Computed values

1. 4H-SiC, S-on-C substitution adjacent to a vanadium-on-Si substitution, 4H polytype, charge 0, Cs but nearly C3v symmetry, atom: the defect's S, with 3 Si and 1 V as neighbours: PBEsol at r2SCAN's lattice single-atom (Einstein) wavenumber (stiffest axis, with all other atoms held) 388 cm-1
2. adsorbate-free rutile-type GeO₂(110), reaction Ge* + 4 HCOOH(g) → Ge vacancy holding 4 H + Ge(HCOO)4(g) at a top Ge atom (originally bonded to 5 O), 1.43 nm² cell: HSE06-D3(BJ)//r2SCAN+rVV10 (remark: r2SCAN+rVV10 missed its lab check on which materials etch; sensitive to the slab's thickness) overall reaction energy per atom removed -0.99 eV
3. amorphous InGaZnO₄ with a low mass density of 5.24 g cm⁻³, Ga atom (bonded to 4 O; to 5 O without the defect; 2.60 Å from the defect) at an O vacancy with one H 3.1 Å away (charge -1; as H on metal; the missing O was bonded to 1 In, 2 Ga and 1 Zn; the metals nearest to the vacant site are Zn at 1.6 Å, In at 2.0 Å, Ga at 2.3 Å, In at 3.2 Å and Ga at 3.4 Å): HSE06 on r2SCAN geometries (remark: such values missed their lab check; a learned potential made the glass; it may ionize in a larger cell; metals trap two of the electrons, and in HSE06 such forms are almost never as stable as charge +1; the sign means little, as η is near 1) quadrupole coupling C_Q of ⁷¹Ga -21.5 MHz
4. Mo_Mg-doped MgZnO₂ (Pmc21) at 6.25% site fraction, 1.3×10²¹ Mo/cm³, ordered alloy, periodic array of neutral dopants, at the undoped r2SCAN lattice, site symmetry 1, no spin-orbit coupling: r²SCAN (remark: not checked against measurements; another form is close in energy, and other methods may prefer it) dopant scattering potential for electrons (rms matrix element times cell volume, between states 0.74 Å⁻¹ apart and 1.26 eV from the band edge) 76 eV Å³
5. amorphous ternary oxide containing gallium and zinc in a mole ratio of 1 to 5, O atom (bonded to 1 Ga and 3 Zn; 1.71 Å from the defect) at an O vacancy holding two H (charge +2; as one H on metal and a hydroxyl; the missing O was bonded to 4 Zn; nearest metals Zn at 1.9 Å, Zn at 2.0 Å, Zn at 2.4 Å, Zn at 2.7 Å and Zn at 3.5 Å): r²SCAN (remark: not checked against measurements; a learned potential made the glass; without the cell's charged background, about 0.2 eV higher per unit of positive charge; with the core hole its sign may differ) initial-state O 1s binding-energy shift (relative to its element's mean in the defect-free film) -0.07 eV, initial-state O 1s binding-energy shift (relative to the same atom without the defect) 0.21 eV
6. AlN (0001̄) surface, H-covered, reaction GaCl(g) + H* → GaHCl* (insertion in a surface bond) at a surface N atom, H on three top atoms in four, 1.00 nm² cell: HSE06-D3(BJ)//r2SCAN+rVV10 (remark: not checked against measurements) activation barrier (from the adsorbed state) 1.86 eV, transition-state energy (relative to the separated reactants) 0.26 eV, reverse barrier 1.31 eV
7. polar orthorhombic Hf₀.₅Zr₀.₅O₂ (space group 29) with cation-site Mg at 6.25% and compensating O vacancies on 3.12% of the O sublattice, clamped to the polar phase's (111) plane at +2% biaxial strain, in its own lowest orientation, one quasi-random Hf15Zr15Mg2O62 cell: HSE06 on r2SCAN+rVV10 geometries (remark: not checked against measurements) energy relative to the polar Pca21 film 0.4 meV per formula unit
8. unmodified tungsten (110), ordered monolayer of the carboxylic acid C12H24O3 (R-COOH → RCOO* + ½ H2, R = 11-hydroxyundecyl), 4.04 molecules per nm², 2 per cell: rev-vdW-DF2 (remark: this kind of calculation missed its lab check; such changes were mostly too negative; a carboxylate has bent over, and binds through its carbon too) change in work function on coating -2.02 eV
9. TaC (space group Fm-3m), P migration by the interstitial mechanism, at rest P takes a site of C and pushes that atom out, at the highest saddle for diffusion in three dimensions, P next to 2 C: r²SCAN (remark: rough, from a coarse k-mesh) relaxation volume 20.8 Å³
10. orthorhombic Hf₀.₅Zr₀.₅O₂ (space group Pbca, antipolar), clamped to the polar phase's (101) plane at 0% biaxial strain, in its own lowest orientation, one quasi-random Hf16Zr16O64 cell: r2SCAN+rVV10 effective coordination number of Hf 6.9, mean bond length of Hf 2.138 Å, effective coordination number of Zr 6.8, mean bond length of Zr 2.150 Å, effective coordination number of O 3.5, mean bond length of O 2.142 Å
11. the aqueous cleavage of the Si-N bond of Si(NH2)2(OH)-NHSiH3 (a cluster model of silicon nitride) by water, no further explicit waters, etchant at 1 mol/L, associative path: ωB97M-V/SMD//B3LYP-D4 (remark: this method missed its lab check; probably overstates the barrier, as another protonated group would leave first; ωB97M-V's Si-N barriers are far below those from measured etch rates) Gibbs energy barrier at 25 °C (largest rise from the reactants or any minimum reached first) 100.9 kJ/mol, log10 of the Eyring rate per bond in s⁻¹ (25 °C, in pure water) -4.9
12. Si(111) surface with each topmost Si atom bonded to one H atom, etch step (*Si)3SiI + HI(g) → (*Si)2SiI2 + *SiH (HI breaking the Si-Si back bond), 1.15 nm² cell: transition-state theory on rev-vdW-DF2//r2SCAN+rVV10 (remark: r2SCAN+rVV10 missed its lab check on barriers) log10 of the rate of crossing the barrier in s⁻¹ (from the gas at 1 Torr, per free site, 25 °C) -27.2, log10 of the rate of crossing the barrier in s⁻¹ (from the gas at 1 Torr, per free site, 250 °C) -14.3, log10 of the rate of crossing the barrier in s⁻¹ (from the gas at 1 Torr, per free site, 600 °C) -7.3, log10 of the rate constant of crossing the barrier in s⁻¹ (from the adsorbed state, 25 °C) -20.8, log10 of the rate constant of crossing the barrier in s⁻¹ (from the adsorbed state, 250 °C) -6.6
13. the reaction Al(C2H5)3* → Al(C2H5)2* + C2H5* on Al-terminated Al3Ta(110) precovered with 2.9 N(CH3)2 per nm², 1.4 nm² cell: RPBE//rev-vdW-DF2 (remark: the layer rearranges into a higher form than its reference, and a lower one may exist; it binds differently on the clean surface; the clean surface's value is doubtful) energy of the transition state less that on the clean surface, both relative to the gas 1.73 eV
14. amorphous In-Ga-Zn-O (In:Ga:Zn = 1:2:1), O atom (of those within 4 Å) whose 1s level changes most at an O vacancy (charge 0): r2SCAN with half a core hole (remark: such values missed their lab check; a learned potential made the glass; some sites include a lasting rearrangement of the glass) onset of the O K-edge absorption (where the cross-section reaches 0.25 Mb, with 1 eV broadening, calibrated to ZnO's measured peak, mean over the 4 sites where it's bonded to 1 In and 2 Ga) 532.10 eV, onset of the O K-edge absorption (where the cross-section reaches 0.25 Mb, with 1 eV broadening, calibrated to ZnO's measured peak, mean over the 9 sites where it's bonded to 1 In, 1 Ga and 1 Zn) 531.71 eV, onset of the O K-edge absorption (where the cross-section reaches 0.25 Mb, with 1 eV broadening, calibrated to ZnO's measured peak, mean over the 3 sites where it's bonded to 1 In, 1 Ga and 2 Zn) 531.74 eV, centroid of the O K-edge absorption (over 528 to 548 eV, with 1 eV broadening, calibrated to ZnO's measured peak, mean over 32 sites) 538.90 eV, centroid of the O K-edge absorption (over 528 to 548 eV, with 1 eV broadening, calibrated to ZnO's measured peak, lowest of 32 sites) 538.29 eV, centroid of the O K-edge absorption (over 528 to 548 eV, with 1 eV broadening, calibrated to ZnO's measured peak, highest of 32 sites) 539.68 eV
15. amorphous ternary oxide containing indium and gallium in a mole ratio of 2 to 1, In atom (bonded to 5 O and 1 H; to 6 O without the defect; 2.20 Å from the defect) at an O vacancy holding two H (charge 0; as two H on metals; the missing O was bonded to 2 In and 2 Ga; nearest metals Ga at 2.0 Å, Ga at 2.0 Å, In at 2.6 Å, In at 2.6 Å and Ga at 3.5 Å): r²SCAN (remark: not checked against measurements; a learned potential made the glass; with the core hole its sign may differ) initial-state In 1s binding-energy shift (relative to its element's mean in the defect-free film) 0.34 eV, initial-state In 1s binding-energy shift (relative to the same atom without the defect) 0.08 eV
16. wurtzite GaN, Cd-on-Ga substitution adjacent to a Ge-on-Ga substitution, in its lowest form at each charge: HSE06 (remark: not checked against measurements) relaxation volume (charge +1, Fermi level at the valence band top) 7.6 Å³, relaxation volume (charge +1, Fermi level at the conduction band bottom) 13.7 Å³, slope of the formation energy with tensile biaxial strain in the (001) plane (charge +1, Fermi level at the valence band top) -152 meV/%, slope of the formation energy with tensile strain under uniaxial stress along [100] (charge +1, Fermi level at the valence band top, minimum over orientations) -86 meV/%, slope of the formation energy with tensile strain under uniaxial stress along [100] (charge +1, Fermi level at the valence band top, maximum over orientations) -26 meV/%
17. regular Si–O bond, near-interface, SiO₂ on 4H-SiC polar faces, model #4, 1.4 Å into the amorphous SiO2 from interface 1, the Si face, (0001), of 4H-SiC against SiO2, total charge 0, reaction: Si-O + H2O → Si-OH + H-O: r2SCAN + transition-state theory with a kT/h prefactor (remark: one path at one site in one model; not checked against measurements) log10 of the zero-point-corrected forward rate per second (at 125 °C) -4.0, log10 of the zero-point-corrected forward rate per second (at 400 °C) 3.2, log10 of the zero-point-corrected reverse rate per second (at 125 °C) 6.5, log10 of the zero-point-corrected reverse rate per second (at 400 °C) 9.3
18. clean m-ZrO₂(1̄11), C atom (in C12H10Co2O6; bonded to O and Co; one of 5 alike) of reacted dicobalt hexacarbonyl tert-butylacetylene (rearranged), coverage 0.75 per nm²: r2SCAN+rVV10 (remark: other products may be lower) bond length C-O 1.14 Å, bond length C-Co 1.77 Å, height above the adsorbate-free surface's top heavy atom 4.5 Å
19. gaseous BaCl2, name: barium dichloride: G0W0@ωB97X-D3(BJ)//ωB97X-D3(BJ) (remark: not checked against measurements) binding energy of occupied level 2 (counted from the highest, with levels of like energy grouped) 10.5 eV, binding energy of occupied level 3 (counted from the highest, with levels of like energy grouped) 11.0 eV, binding energy of occupied level 4 (counted from the highest, with levels of like energy grouped) 22.5 eV
20. SiO₂ (amorphous, surface OH: 4.1 nm⁻²), band of the Si-O stretch of OH bonded to Si (the 2nd highest in wavenumber of 3 such; 2 modes per cell) at the reacting site before the step O-H* + O-SiMe2(NMe2)* → (O)2SiMe2* + HNMe2 (earlier: SiMe2(NMe2)2 binds at O-H and loses NMe2 as HNMe2), 1.5 nm² cell: GGA-PBEsol (remark: such values missed their lab check in r2SCAN+rVV10; one small patch, and a learned potential made the glass) harmonic wavenumber (intensity-weighted mean) 984 cm-1
21. Ti diffusion along the Σ11 (113)[1-10] symmetric tilt grain boundary in fcc Al: RPBE (remark: the same calculation in r2SCAN missed its lab check) segregation energy from its most stable site in bulk Al (negative if bound) -0.05 eV
22. gaseous MnCp(CO)(NH3)⁺, sextet, cation of: ammine(carbonyl)(cyclopentadienyl)manganese: ωB97M-V//ωB97X-D3(BJ) (remark: a ground state's spin is unsure) electronic energy of the quartet relative to the sextet 0.26 eV
23. wurtzite Zn0.67Mg0.33O with Li on 4.17% of the cation sites and compensating vacancies on 2.08% of the O sites, stress-free, one quasi-random Zn30Mg16Li2O47 cell, uniform polarization reversal through the layered hexagonal structure: r2SCAN+rVV10 volume per cation site (at the transition state) 22.62 Å³, c/a ratio (at the transition state) 1.351, calculated band gap (at the transition state) 1.96 eV
24. SiF₃-SiH₂SiH₃ + HO₂⁻ reaction in water (Si–Si bond oxidation, silicon cluster model), 3 further explicit waters, etchant at 1 mol/L, multistep oxidation: r2SCAN-D4/SMD//B3LYP-D4 (remark: this method missed its lab check; the change with temperature is unreliable; another path, with a much lower barrier, may be taken instead) log10 of the Eyring rate per bond in s⁻¹ (80 °C, 1 mol/L of etchant) 5.8
25. one niobium atom replacing a host atom 1.9 Å beneath the (0001) face of ferromagnetic cobalt: RPBE on rescaled rev-vdW-DF2 geometries (remark: the same calculation in rev-vdW-DF2 missed its lab check on pure metals) substitution energy (Nb taken from solid Nb, Co returned to ferromagnetic solid Co) 0.19 eV, segregation energy (from the like site 4.0 Å deep, negative if this site is favored) -0.06 eV
26. loss of one Cl atom from adsorbed MoCl₄ to the Mo(321) surface, leaving MoCl₃* and Cl*, at a CH₃ precoverage of 7.2 per nm², 1.11 nm² cell: RPBE//rev-vdW-DF2 (remark: the layer rearranges into a higher form than its reference, and a lower one may exist; an adsorbed state may be short-lived; the saddle has no imaginary mode on a rigid slab; the search may have missed a lower arrangement of the layer) activation barrier from the adsorbed reactant 0.38 eV
27. substitutional N on an O site with added H near the amorphous Al₂O₃/amorphous InGaZnO₄ interface, 6.6 Å into the amorphous InGaZnO4 from interface 2: r²SCAN (remark: one site in one model; shallow levels aren't counted; the passivant doesn't stay bonded at the defect; includes a wider rearrangement of the stack; a more oxidized form may be more stable; its depth differs with its charge) stable charge with the Fermi level at the VBM of amorphous InGaZnO4 6 e, stable charge with the Fermi level at the CBM of amorphous InGaZnO4 0.00 e
28. cubic RuSi (space group Pm3̄m), Sc-on-Si substitution, rich limits set by the pure elements or spontaneous vacancies, ignoring other compounds: r²SCAN (remark: not checked against measurements) solution energy (Ru-rich, Sc from bulk Sc) -1.41 eV, solution energy (Si-rich, Sc from bulk Sc) -1.14 eV
29. reaction Al(CH3)2Cl* → Al(CH3)Cl* + CH3* on Al-terminated RuAl(100) precovered with 1.9 tmm per nm², 1.07 nm² cell, tmm: trimethylenemethane: optB88-vdW//rev-vdW-DF2 (remark: the same calculation in rev-vdW-DF2 missed its lab check on clean surfaces' barriers; the barrier may be too high, as the path starts above the reactants' lowest state; no saddle, and the path may rise further) energy of the proposed path's top above the adsorbed reactant 0.98 eV, energy of the proposed path's top relative to the gas-phase reactant -0.86 eV
30. (112̄0) surface of α-AlF₃, reaction Al(C2H5)3* → Al vacancy + Al(C2H5)3(g) at a top Al atom (originally bonded to 5 F), 1.39 nm² cell: ωB97M-V//r2SCAN+rVV10 (remark: not checked against measurements; a state may be metastable) desorption energy of the etch product 2.38 eV
31. the aqueous cleavage of the B-O bond of B(OH)F-OSi(OH)3 (a cluster model of borosilicate glass) by HF with H3O⁺, 3 further explicit waters, etchant at 1 mol/L, its parts already together, associative path: ωB97M-V/SMD//B3LYP-D4 (remark: this method missed its lab check; no saddle was found, so a constrained structure stands in for it) electronic energy of the third transition state relative to the separated reactants (B-O breaks) -47.7 kJ/mol
32. ordinary bond between two Ge atoms close to where nitrided GeO₂ meets the (001) face of germanium, 1.1 Å into the Ge from interface 2, total charge 0, reaction: among the atoms of Ge-Ge + NH3, a step that breaks Ge-N, Ge-Ge and N-H and forms Ge-H, Ge-H, Ge-O and Ge-N: HSE06 (remark: one path at one site in one model; an end point may not be fully relaxed; the path dips below its start; not checked against measurements) energy of the initial state relative to the neutral site alone and NH3 in the gas 0.78 eV